First-principles data

[r²SCAN] calcium silver zinc nitride Ca2AgZnN in P21/m: shortest Zn–N distance = 1.99 Å, shortest Ca–N distance = 2.38 Å, shortest Ag–Zn distance = 2.75 Å
[r²SCAN] intermetallic ZrMnZn11 in C2/m: Fermi-level density of states = 0.25 per eV per atom
[r2SCAN+rVV10] C3H6NO5PZn in P21/c: calculated minimum direct energy gap = 5.22 eV
[r2SCAN+rVV10] K2PdBrCl3 in Amm2: average Bader volume per K atom = 20.5 Å^3, average Bader volume per Pd atom = 21.5 Å^3, average Bader volume per Br atom = 36.5 Å^3, average Bader volume per Cl atom = 30.8 Å^3